{"compound": "low-cristobalite SiO₂(101) with 4.9 Cl per nm²", "system": "etch step (*O)3SiCl + H2O(g) → (*O)3Si(OH) + HCl(g) (H2O replacing Cl), simulation cell with a 1.63 nm² cross-section parallel to the surface", "method": "ωB97M-V//r2SCAN+rVV10 with a CCSD(T) cluster correction", "remark": "not checked against measurements", "adsorption energy before reaction (negative if bound) [eV]": -0.27, "ΔE_rxn (separated reactants → separated products) [eV]": -0.22, "energy of the adsorbed product state with respect to the separated reactants [eV]": -0.45, "product desorption energy [eV]": 0.23}
{"compound": "clean Si(001)-2×1", "system": "reaction PCl3(g) → PCl2* + Cl* (dissociative adsorption; the two halves go to opposite ends of two neighbouring dimers) at whichever two nearby dimer atoms give the lowest path (bare Si and bare Si), 2.36 nm² cell", "method": "RPBE//r2SCAN+rVV10", "remark": "not checked against measurements", "adsorption energy before reaction (negative if bound) [eV]": 0.02, "E(product) − E(separated reactants) [eV]": -1.80, "best-site reaction energy, separated reactants to product (best of the sites found) [eV]": -2.02}